- ZrSnSe4 (P2/m): optB88-vdW formation energy from the elements -0.8 eV per atom
- Zr5CN4 (I4/m): DFT-LDA formation energy from the elements -2.2 eV per atom
- Ca2LiGe (F-43m): DFT (PBE) formation energy from the elements -0.2 eV per atom
- BaGa2Al2 (Imm2): MACE-MPA-0 (machine-learned potential) formation energy from the elements -0.3 eV per atom
- MgCd2ZnS4 (P3m1), P3m1 order with 30% unlike pairs: DFT (PBEsol) formation energy from the elements -0.9 eV per atom
- Sn3Si2C3 (P3m1): DFT-LDA formation energy from the elements 0.4 eV per atom
- FeMo2 (P-3m1), P-3m1 order with 42% unlike pairs: PET-OMat-S (machine-learned potential) formation energy from the elements 0.1 eV per atom
- Li2TaNbO6 (R-3): r2SCAN meta-GGA (remark: doubtful: it includes the strain energy of another functional's geometry) formation energy from the elements -2.8 eV per atom
- Sr2ZrTiS6 (P-3m1): DFT (PBE) formation energy from the elements -1.6 eV per atom
- PdNiTe4 (P2/m): PBE+D3(BJ) formation energy from the elements -0.3 eV per atom
- NaLaZr2O6 (Fm-3m): DFT (PBE) (remark: doubtful: it includes the strain energy of another functional's geometry) formation energy from the elements -3.1 eV per atom
- Nb3WPt4Si4 (Pm): DFT (PBE) (remark: doubtful: it includes the strain energy of another functional's geometry) formation energy from the elements -0.6 eV per atom